At the r²SCAN+rVV10 level, a gain peak (mostly the bend of OH bonded to Si) in the infrared difference spectrum (after less before, reacting groups only, field normal to the surface, 20 cm-1 line width) of the step Ge-O-H* + Hf(NMe2)4 → Ge-O-Hf(NMe2)3* + HNMe2 (earlier: GeCl4 binds at O-H and loses Cl as HCl, then H2O replaces the grafted group's Cl with OH, releasing HCl (three times)) on alpha-cristobalite SiO2 (101) surface carrying 4.9 × 10¹⁴ single silanols/cm² (slab model with a cell area of 1.6 nm²) (remark: such values missed their lab check in r2SCAN+rVV10; the product may have lower forms) shows a harmonic frequency ω of 1119 1/cm.